Calculated properties

1. Ba₃Mg₂Cu₂Sb₄ (P3̄m1, no. 164), neutral Ba monovacancy (V_Ba) (9-fold site), 44-atom cell: hybrid DFT (HSE06) (remark: doubtful) net spin magnetisation per cell 0.000 μ_B
2. Nb₂WTiSi₄ (Pmm2, no. 25), substitutional Mo on the W site (Mo_W), 1 in 4: r2SCAN+SOC (remark: doubtful: it includes the strain energy of another functional's geometry) energy of substitution -0.42 eV
3. Ga₃AlP₂As₂ (Amm2, no. 38): HSEsol+SOC theoretical largest energy gap near the Fermi level 1.698 eV, theoretical energy gap between occupied and unoccupied states 1.698 eV
4. NaGe₆ (Cmcm, no. 63): DFT (LDA) formation enthalpy 0.01 eV atom⁻¹